DFT results

Crystal; Space group; Theory; Result
Rb2 S4 Sn1 U1; P2/m; r2SCAN+rVV10; "electron mass (along b) 3.3 m_e; electron mass (along c) 9.3 m_e"
Rb2NiS2; Immm; r2SCAN+rVV10; "electron mass (along a) 0.62 m_e; electron mass (along b) 1.2 m_e; electron mass (along c) 15 m_e"
La1 P2 S7 Tl2; C2/m; r2SCAN+rVV10; "electron mass (along b) 0.71 m_e; electron mass (at 5° from the normal to the ab plane) 1.4 m_e; electron mass (at 5° from a) 3.4 m_e"
In2 Nb1 O8 Pa1; Cmmm; r2SCAN; "electron mass (along c) 1.4 m_e; electron mass (along b) 2.4 m_e; electron mass (along a) 2.5 m_e"